Simulation summary

| Formula | Symmetry | Theory | Remark | Energy of mixing from CdMgSSe and CdHgSSe in the P3m1 structure [meV/atom] |
|---|---|---|---|---|
| Cd4MgHg3S4Se4 | P3m1 | DFT-PBE | doubtful: it includes the strain energy of another functional's geometry | 3.419 |